First-principles data

[r2SCAN+rVV10] beta-SrCN2 in R-3m: crystal density = 3.12 g/cm^3, energy above the convex hull of competing phases = -391 meV per atom, atomisation energy per atom = 5.82 eV atom⁻¹
[r²SCAN] tetragonal Rh4Ti6La in P4/nmm: crystal density = 7.43 g/cm^3, atomisation energy per atom = 5.54 eV atom⁻¹, N(E_F) = 0.726 per eV per atom